First-principles data

BEEF-vdW gives AlGaNP (P1) a mixing enthalpy with respect to R3m Al2NP and R3m Ga2NP of -15.04 meV per atom.